HSE06 gives Cd3BeS4 [I-42m, No. 121] a calculated least direct gap of 2.75 eV and a calculated band gap with spin-orbit coupling of 2.72 eV.